When the band of the O-H stretch of weakly hydrogen-bonded OH bonded to Si (the higher in wavenumber of 2 such; 2 modes per cell) at the reacting site before the step O-HfCl3* + O → O-HfOCl2* + Cl (earlier: HfCl4 binds at O-H and loses Cl as HCl) on α-cristobalite SiO$_2$(101) slab bearing 4.9 single silanols (≡Si-OH) per square nanometer of surface (1.6 nm² supercell) is calculated with rev-vdW-DF2, the mean bond length ⟨r⟩ of the stretching bonds is 0.974 Å.